am-InGaZnO₄, Ga atom (bonded to 4 O; 3.15 Å from the defect) at an O vacancy (charge 0; the missing O was bonded to 2 Ga and 1 Zn; nearest metals Ga at 2.3 Å, Zn at 2.7 Å, Ga at 3.1 Å, Ga at 3.2 Å and Zn at 3.5 Å)
functional: HSE06 on r2SCAN geometries
remark: such values missed their lab check; a learned potential made the glass; includes a lasting rearrangement of the glass; the sign means little, as η is near 1
gallium-71 quadrupolar coupling C_Q: -12.8 MHz

Rh(CH2CHCHCH2)Cp adsorbed on Rh(211) precovered with 11.2 H per nm², lateral cell area: 1.78 nm²
functional: RPBE//rev-vdW-DF2
remark: the same calculation in rev-vdW-DF2 missed its lab check on clean surfaces; it binds differently on the clean surface
adsorption energy difference from the bare surface (positive if weaker): 1.21 eV

aqueous complexation of the [Cu(H₂O)₄]⁺ cation by the C₂H₄NO₂⁻ anion to produce [Cu(C₂H₄NO₂)(H₂O)] + 3 H₂O, ligand, in any protonation state: glycinate
functional: ωB97M-V/SMD//B3LYP-D4 with 12 explicit outer waters plus a DLPNO-CCSD(T) correction found without them
remark: the same calculation in ωB97M-V/SMD missed its lab check; the method's mean absolute error on like measurements is 2.3 log units
lg K for complex formation at 25 °C: 8.9

Ta⁺ + SH⁻ ion-pair channel in electron collisions with gas-phase Ta(SH)
functional: B2GP-PLYP-D3(BJ)//ωB97X-D3(BJ)
remark: not checked against measurements; a ground state's spin is unsure; spin-contaminated; an atom's spin-orbit lowering may be too small
thermochemical onset at 0 K: 8.72 eV

initially clean monoclinic ZrO₂(-111) with 6.8 HCl per nm² adsorbed, reaction HCl(g) → HCl(surface, split or whole), A = 1.33 nm² per surface cell
functional: RPBE//r2SCAN+rVV10
remark: not checked against measurements; a rebuilt layer, which a real surface needn't reach
cumulative average reaction energy up to this coverage, starting from zero: -0.66 eV
avg. reaction energy, initial coverage 5.3 nm⁻², final coverage as stated: 0.04 eV

gaseous Ni(dmap)2⁻, doublet, anion of: bis(1-dimethylamino-2-propoxo)nickel
functional: ωB97X-D3(BJ)
zero-point vibrational energy: 9.321 eV

gas-phase dissociative electron attachment e⁻ + SbPhCl2 → SbCl2⁻ + Ph
functional: B2GP-PLYP-D3(BJ)//ωB97X-D3(BJ)
remark: not checked against measurements; a ground state's spin is unsure
thermochemical onset at 0 K: 1.18 eV

Mo-substitutional Zn in freestanding ML 2H-MoS₂
functional: r2SCAN+rVV10
remark: a lower bound, as the guest's own compounds aren't counted; not checked against measurements
uncharged-defect formation energy (Mo-rich, μ_Zn from bulk hcp Zn): 5.42 eV
uncharged-defect formation energy (S-rich, μ_Zn from bulk hcp Zn): 2.65 eV

extra Ir atom in fluorosilicate glass (SiOF) with 7% F, q = +1 e, Fermi level in mid-gap, arithmetic mean over the global-minimum sites of the cells
functional: r2SCAN meta-GGA
remark: not checked against measurements; the glass is a bond-switching model
incorporation energy with respect to bulk Ir: 5.99 eV
insertion energy relative to an isolated Ir atom: -1.11 eV

a-Si₃N₄ surface bearing 4.3 NH₂ groups and 4.3 NH groups per nm², reaction AlH3(NMe3) → AlH3* + NMe3 (AlH3(NMe3) = trihydrido(trimethylamine)aluminium), in-plane cell area 1.16 nm², pressure of the gas 10 Pa
functional: transition-state theory on HSE06-D3(BJ)//r2SCAN+rVV10
remark: r2SCAN+rVV10 missed its lab check on sticking probabilities; its edge-sharing tetrahedra may be unusually reactive; one patch of a glass that a learned potential made; the saddle may be that of another motion; the slab has a lower form
Arrhenius activation energy Ea with the adsorbed state as initial state, T = 250 °C: 0.34 eV
lg(k/s⁻¹) for the reaction starting from the adsorbed state, 250 °C: 10.5
log10 of the backward rate constant (s⁻¹) at 250 °C: 10.6
log10 of the reactive sticking coefficient at 250 °C: 0.0

amorphous Ga2O3, O atom (bonded to 3 Ga; 2.48 Å from the defect) at an O vacancy (charge +2; the missing O was bonded to 2 Ga; nearest metals Ga at 2.4 Å, Ga at 2.7 Å, Ga at 3.0 Å, Ga at 3.3 Å and Ga at 3.5 Å)
functional: r2SCAN meta-GGA
remark: such values missed their lab check; a learned potential made the glass
¹⁷O C_Q: 4.86 MHz
EFG asymmetry parameter η: 0.32

production of CH₃⁻ plus CH₂Br by dissociative attachment of a free electron to vapor-phase C₂H₅Br, parent molecule: bromoethane
functional: CCSD(T)//ωB97X-D3(BJ)
remark: not checked against measurements
thermochemical onset at 0 K: 3.75 eV

bare bixbyite In₂O₃(111) surface, ligand transfer O* + TiF4 → O-TiF3* + F*, which hands F to a top In atom (originally bonded to 5 O), A = 1.78 nm² per surface cell
functional: RPBE//r2SCAN+rVV10
remark: not checked against measurements; a higher saddle may lie on the way; the ligand ends on another atom
ΔE‡ relative to the adsorbed state: 0.17 eV
transition-state energy vs. reactants at infinite separation: -0.35 eV
energy barrier for the back reaction: 0.22 eV

isolated neutral K–Zn atom pair, lowest electronic state found, head-on collision, vs. center-of-mass energy
functional: scalar-relativistic Hartree-Fock
remark: not checked against measurements
distance of closest approach r0 at E = 1 eV: 2.673 Å
distance of closest approach r0 at E = 3 eV: 2.179 Å
distance of closest approach r0 at E = 10 eV: 1.655 Å
distance of closest approach r0 at E = 30 eV: 1.294 Å
distance of closest approach r0 at E = 100 eV: 0.969 Å
distance of closest approach r0 at E = 300 eV: 0.718 Å

alpha-quartz silica (space group P3₂21), Hᵢ–P_Si pair, charge -1, spin 1/2, about C1 symmetry, nucleus: Si with 4 O at 1.59 to 1.63 Å, 2.97 Å from the atom with the most spin
functional: PBEsol on HSE06 geometries
remark: this charge is never the stable one; the isotropic part lacks core polarization
isotropic part of the ²⁹Si hyperfine tensor: -17.1 MHz
axial component b of the ²⁹Si hyperfine tensor (A∥ = a + 2b): -1.71 MHz

the product complex of the gas-phase ligand exchange Ir(MeCp)(chd) + Al(CH3)3 → Ir(CH3)(chd) + Al(MeCp)(CH3)2, singlet; chd: 1,3-cyclohexadiene
functional: ωB97X-D3(BJ)
Ir-C internuclear distance for the bond broken in going from reactants to products: 2.29 Å
Mayer bond order (MBO) of the Ir–C bond cleaved during the reaction: 0.88
Al-C internuclear distance for the bond broken in going from reactants to products: 2.78 Å
Mayer bond order (MBO) of the Al–C bond cleaved during the reaction: 0.12
Ir-C bond distance (bond that forms during the reaction): 2.08 Å
MBO of the Ir–C bond that forms in the reaction: 0.96

barium-doped HfO₂ in the polar Pca2_1 phase, Ba on 3.12% of cation sites with compensating V_O on 1.56% of O sites, ε = -1% (biaxial), (111) film, Hf₃₁BaO₆₃ SQS supercell, uniform P reversal along the tetragonal-mediated path
functional: DFT-LDA
remark: the same calculation in r2SCAN+rVV10 missed its lab check; real films switch at far lower fields
intrinsic Ec from the steepest slope of the path (forward): 15.3 MV/cm
intrinsic Ec from the steepest slope of the path (backward): 8.4 MV/cm

Ru (space group P63/mmc), free-standing 0.94 nm thick (10-10) film, 8 atomic layers, both faces Ru-terminated and cut 0.78 Å above the next layer, 300 K, current along [1-210]
functional: PBEsol + non-self-consistent spin-orbit coupling on rescaled r2SCAN geometries
remark: not checked against measurements; functionals differ widely on its moments
ballistic-limit G/W (chemical potential shift Δμ = -0.2 eV): 15.8 G₀/nm
ballistic-limit G/W (chemical potential shift Δμ = -0.1 eV): 15.6 G₀/nm
ballistic-limit G/W (chemical potential shift Δμ = +0.1 eV): 18.0 G₀/nm
ballistic-limit G/W (chemical potential shift Δμ = +0.2 eV): 18.7 G₀/nm

bare Al(111), surface Al atom (bonded to 3 Al, and to 2 O of the adsorbate; 0.9 Å above the adsorbate-free surface's top heavy atom) beside the adsorbed product of the step MoO2Cl2 → MoOCl2* + O*, coverage 0.91 per nm²
functional: RPBE ΔSCF on r2SCAN+rVV10 geometries
remark: its lab check passed, but had no case like this; the product may have lower forms
Al 2p3/2 core-electron binding energy (CEBE) from EF on a scale anchored to one measured line: 73.54 eV
Al 2p3/2 core-level shift with respect to the substrate line: 0.89 eV

La,F-codoped t-HfO₂ (P42/nmc) with 12.5% La on the cation sublattice and 6.25% F on the anion sublattice, stress-free, Hf₂₈La₄O₆₀F₄ SQS supercell, one configuration
functional: HSE06 on r2SCAN+rVV10 geometries
remark: not checked against measurements; the tetragonal cell is distorted, and is tetragonal only on average
theoretical band gap Eg (counting any defect levels): 5.88 eV

gaseous CH2ClI, name: chloroiodomethane
functional: ωB97X-D3(BJ)
bond angle ∠(H–C–I): 107 deg

elementary step HCO* → CO* + H* on the Al-terminated (110) surface of γ-TiAl
functional: r2SCAN+rVV10//rev-vdW-DF2
remark: the same calculation in rev-vdW-DF2 missed its lab check; the slab's lower magnetic state isn't used
energy barrier for the surface reaction from the adsorbed initial state: 0.55 eV

α-Al2O3 (space group R-3c), Fe on Al's site, charge 0, spin 5/2, about C3 symmetry, nucleus: O with 3 Al at 1.85 to 1.97 Å and 1 Fe at 2.07 Å, 2.07 Å from the atom with the most spin, mean of 3 alike
functional: HSE06 hybrid DFT
p contribution to the site's PAW-sphere spin magnetisation: 0.072 electrons

process H₂O + Si(SiH₃)₃(SiH₂OH) → SiH₂(OH)₂ + SiH(SiH₃)₃ in the aqueous phase, pure water as a continuum only, non-dissociated solutes at 1 mol/L
functional: LC-ωPBE-D3(BJ)/SMD//B3LYP-D4
remark: checked against only a few measurements
Gibbs free energy of reaction at 25 °C: -88.7 kJ mol⁻¹